Simulation summary

compound	space group	system	method	remark	result
Ti5Si3 deposited by thermal ALD on Si/Ti-terminated Ti5Si3(0001), Ti(N(CH3)2)4 then SiH4	-	doses: 10 Pa for 2 s then 100 Pa for 10 s, with 5 s purges	a mean-field microkinetic model on RPBE//rev-vdW-DF2 (worse than guessing on published processes)	this model missed its lab check; the model has no sink for the precursor's carbon, so any that stays limits growth; no growth of Ti5Si3; that may be false, as this functional puts deposition too far uphill	net per-cycle Si growth at 100 °C 0.00 atoms/nm²; net per-cycle Ti growth at 100 °C 0.00 atoms/nm²; net per-cycle Si growth at 300 °C 0.00 atoms/nm²; net per-cycle Ti growth at 300 °C 0.00 atoms/nm²; net per-cycle Si growth at 400 °C 0.00 atoms/nm²; net per-cycle Ti growth at 400 °C 0.00 atoms/nm²
the gas-phase dissociative electron attachment e⁻ + LaCl2(OSiMe3) → LaCl2 + OSiMe3⁻	-	-	ωB97M-V//ωB97X-D3(BJ)	not checked against measurements	thermodynamic threshold (T = 0 K) 2.92 eV
ditantalum carbide	P-3m1, #164	vacancy-mediated migration of Bi, substitutional on the Ta site, paired with a Ta vacancy, chemical potentials limited by the elemental phases or spontaneous vacancy formation, competing compounds neglected	PBEsol on r2SCAN geometries	the same calculation in r2SCAN missed its lab check; diffusion in real samples may be far faster	activation energy of diffusion with equilibrium vacancies, Ta-rich 8.58 eV; activation energy of diffusion with equilibrium vacancies, C-rich 7.58 eV
Si0.5Ge0.5(100)-(2×1):Cl surface with one Cl bonded to each dimer atom	-	one impact of a neutral 15 eV Ar atom, perpendicular incidence, impact site 0.1 Å from the centre of the largest hollow among the top atoms, path missing Ge (1.2 Å below the top) by 1.85 Å and Ge (2.5 Å below the top) by 0.23 Å, slab temperature 0 K, at the time of peak projectile force	r2SCAN	not checked against measurements; one trajectory, not a mean	E_pot relative to the resting slab plus the isolated projectile 11.19 eV
R3m InGaZnO4 with 11.1% of the Zn atoms replaced by P (1.4×10²¹ cm⁻³)	-	non-SOC calculation, crystal with distinct Ga and Zn layers, ordered array of charge-neutral dopants, local symmetry Cs, undoped lattice constants from r2SCAN	LAK on r2SCAN geometries	the same calculation in HSE06 missed its lab check; the host is distorted throughout the cell; another form is close in energy, and other methods may prefer it	calculated change in Eg on adding as many electrons to the undoped host in jellium 0.017 eV; absorption-edge blueshift for the pristine host with as many added electrons and a uniform compensating background 1.343 eV; optical effective mass for the same electron doping modelled by a uniform neutralising background instead of dopants 0.465 m0; unscreened plasma energy ħω_p of the undoped host at the same electron density in jellium 2.01 eV
gas-phase dissociation TeMe(NEt2) → Te(NEt2) + CH3	-	-	CCSD(T)//ωB97X-D3(BJ)	not checked against measurements	dissociation energy at 0 K 2.05 eV
hydroxylated HfO2(001) of the monoclinic phase, with 7.6 bridging OH groups per nm²	-	reaction O-H* + O-Zr(NMe2)3* → (O)2Zr(NMe2)2* + HNMe2 (later ligand exchange; following O-H* + Zr(NMe2)4 → O-Zr(NMe2)3* + HNMe2; the grafted Zr is bonded to two O and one OH of the surface), computational cell spanning 1.06 nm^2	HSE06-D3(BJ)//r2SCAN+rVV10	not checked against measurements	reaction energy ΔE with the products at infinite separation 0.45 eV; reaction energy with the products still adsorbed -0.76 eV; energy required to desorb the gaseous product 1.21 eV
vacuum-separated Hf0.5Zr0.5O2 (-111) slab containing 6 cation layers and constructed from the monoclinic structure (space group P21/c)	-	Hf–Zr alternating planes, no adsorbates, 2 Lu_Hf + 1 V_O / 44 Å², dopants in the outermost cation layer	PBEsol on r2SCAN+rVV10 geometries	the same calculation in r2SCAN+rVV10 missed its lab check	energy change on moving Lu from the film's middle to the site, negative if favorable -0.791 eV per Lu
Ru/o-ZrO2/Ru stack in short circuit ((111)-oriented Pca2_1 film, (0001)-oriented metal)	-	6 cation planes thick, hcp Ru strained to fit the film, abrupt single-domain model, polarization counted from cubic fluorite, with 1/2 O added and 1/2 H added for each outermost cation at its top interface, polarized away from the top interface	RPBE on r2SCAN+rVV10 geometries	the same calculation in HSE06 missed its lab check	electron Schottky barrier height with polarization pointing away from the interface 1.74 eV; Schottky barrier for electrons ΦBn (P toward the contact) 1.69 eV; hole barrier Φh at the interface with negative bound polarization charge 2.18 eV; hole barrier height for polarization directed toward the interface 2.23 eV
amorphous In-Ga oxide (In:Ga = 1:5)	-	Ga atom (neighbours O at 1.78, 1.84, 1.88 and 1.95 Å; nearest metal Ga at 2.76 Å; 2.45 Å from the defect) at an O vacancy (charge +2; the missing O was bonded to 1 In and 2 Ga; nearest metals Ga at 2.1 Å, Ga at 2.4 Å, In at 2.5 Å, Ga at 3.6 Å and Ga at 3.6 Å)	HSE06 on r2SCAN geometries	such values missed their lab check; a learned potential made the glass; includes a lasting rearrangement of the glass	NQCC C_Q for Ga-71 27.7 MHz; ηQ 0.68
decomposition of CoCl2* to CoCl* + Cl* over Al/Co-terminated CoAl(110) in the presence of coadsorbed C2H5 (5.5 nm⁻²)	-	periodic surface cell of 0.91 square nanometres	optB88-vdW//rev-vdW-DF2	the same calculation in rev-vdW-DF2 missed its lab check on clean surfaces' barriers; the saddle has no imaginary mode on a rigid slab; the layer rearranges into a higher form than its reference, and a lower one may exist; the search may have missed a lower arrangement of the layer	apparent activation energy relative to the gas-phase reactant -1.86 eV
N on O's site near the interface of SiO2 on Si(001)	-	2-coordinated site (all Si) in amorphous SiO2, 0.5 Å away from interface 2	r2SCAN	one site in one model; shallow levels aren't counted	equilibrium charge state at EF = E_VBM of Si 0.00 e; stable charge state with the Fermi level at the conduction band minimum of Si -1 e
V at an Ru site in a-Ru80P20	-	site-averaged	RPBE on r2SCAN geometries	not checked against measurements; a learned potential made the glass	E_sub with μ_V and μ_Ru set to the bulk elements -1.07 eV
Pca2_1 Hf0.5Zr0.5O2(001) ferroelectric capacitor with RuAl(110) top and bottom electrodes in short circuit	-	8 cation planes thick, ordered alloy, CsCl-type RuAl strained to fit the film, abrupt single-domain model, polarization counted from cubic fluorite, with 1 O removed for each outermost cation at its top interface, polarized away from the top interface	HSE06 band edges on the r2SCAN+rVV10 line-up	this method missed its lab check	electron Schottky barrier height with polarization pointing away from the interface 1.92 eV; Schottky barrier for electrons ΦBn (P toward the contact) 2.19 eV; hole barrier Φh at the interface with negative bound polarization charge 3.87 eV; hole barrier height for polarization directed toward the interface 3.60 eV
clean rutile GeO2(110) surface	-	reaction Ge* + 4 Hhfac(g) → Ge vacancy holding 4 H + Ge(hfac)4(g) at a top Ge atom (originally bonded to 5 O), in-plane supercell area: 1.43 nm2	rev-vdW-DF2//r2SCAN+rVV10	r2SCAN+rVV10 missed its lab check on which materials etch; sensitive to the slab's thickness	overall reaction energy per removed atom -0.66 eV
amorphous indium gallium zinc oxide with an atomic ratio of In:Ga:Zn = 5:1:6	-	O atom (bonded to 1 In, 1 Ga and 1 Zn; 1.81 Å from the defect) at interstitial H (charge -1; as a hydroxyl; nearest metals Zn at 2.6 Å, In at 2.7 Å, Ga at 2.8 Å, Zn at 2.8 Å and In at 2.8 Å)	r2SCAN	such values missed their lab check; a learned potential made the glass; it may ionize in a larger cell; metals trap two of the electrons, and in HSE06 such forms are almost never as stable as charge +1	C_Q (e²qQ/h) of ¹⁷O 3.83 MHz; ηQ 0.48